Calculated properties

At the DFT-r2SCAN level, the (11-20) surface of YTlGeBr6 (P312) (3.6 Å film) (remark: doubtful: the cell's symmetry or starting geometry may have kept it from a lower structure) shows a surface energy γ of 0.19 J/m^2.
At the DFT-r2SCAN level, a LiO(001) slab (Pnma, No. 62) (15.4 Å film) shows a surface energy γ of 1.04 J/m^2.